According to r2SCAN+U+rVV10, NaLi2VBr6 [R3, no. 146] has an electron mass m* in the basal (ab) plane of 5.9 mₑ and an electron effective mass along c of 4.2 mₑ.

At the r2SCAN level, strontium monouranate (SrUO4) [Pbcm, no. 57] shows an electron effective mass along c of 12 mₑ.

According to r2SCAN, K3LiPb3O8 [R-3m] has an electron mass m* in the basal (ab) plane of 0.36 mₑ and an electron effective mass along c of 0.56 mₑ.

At the r2SCAN level, Al2TeO6 [Pnnm, no. 58] shows an electron effective mass along b of 0.45 mₑ, an electron effective mass along c of 0.50 mₑ and an electron effective mass along the a axis of 0.68 mₑ.

According to r2SCAN+rVV10, C6H9Cl3N2O5Sn [P-1] has an electron effective mass along a direction 14° from [100] of 1.8 mₑ, an effective electron mass at 14° to the b* axis of 4.2 mₑ and an electron effective mass in a direction tilted 16 degrees from the c axis of 9.5 mₑ.

According to r2SCAN+rVV10, Ca3PuBr8 [R-3m, no. 166] has an electron mass m* in the basal (ab) plane of 0.68 mₑ and an electron effective mass along c of 1.1 mₑ.

At the r2SCAN level, Gd2Mn3Sb4S12 [P-1] shows an electron effective mass along a direction 26° from [100] of 0.54 mₑ, an electron mass 11° off the [1−11] direction of 0.57 mₑ and an electron mass 16° off the [111] direction of 1.4 mₑ.

According to r2SCAN, LiLuW2O8 [P2/c, no. 13] has an electron effective mass along b of 3.2 mₑ, an electron effective mass along a direction 4° from [100] of 4.6 mₑ and an electron effective mass in a direction tilted 4 degrees from the perpendicular to the ab plane of 11 mₑ.

At the r2SCAN level, EuBr2·H2O [Pnma, no. 62] shows an electron effective mass along b of 0.33 mₑ, an electron effective mass along c of 0.43 mₑ and an electron effective mass along the a axis of 0.47 mₑ.

According to r2SCAN, Na4Mg(SCN)6 [P-31c, no. 163] has an electron mass m* in the basal (ab) plane of 3.4 mₑ and an electron effective mass along c of 5.1 mₑ.

According to r2SCAN+rVV10, K4MgBr6 [R-3c] has an electron mass m* in the basal (ab) plane of 0.37 mₑ and an electron effective mass along c of 0.35 mₑ.

According to r2SCAN, LiGeSbSe3 [P3m1, no. 156] has an electron mass m* in the basal (ab) plane of 0.21 mₑ and an electron effective mass along c of 4.4 mₑ.

At the r2SCAN+rVV10 level, C20H26CdN4O12S2 [P-1, no. 2] shows an electron effective mass along a direction 2° from [100] of 13 mₑ.

According to r2SCAN+rVV10, K2Na3SiP3 [Pnma] has an electron effective mass along the a axis of 0.60 mₑ, an electron effective mass along b of 0.65 mₑ and an electron effective mass along c of 1.1 mₑ.

At the r2SCAN+rVV10 level, C16H13N3O [Pc, no. 7] shows an electron effective mass along b of 2.0 mₑ, an electron effective mass along c of 3.2 mₑ and an electron effective mass perpendicular to the bc plane of 15 mₑ.

At the r2SCAN+rVV10 level, CsLi2TlCl6 [Cm, no. 8] shows an electron effective mass in a direction tilted 18 degrees from the perpendicular to the ab plane of 0.51 mₑ, an electron effective mass along b of 0.67 mₑ and an electron effective mass along a direction 18° from [100] of 1.2 mₑ.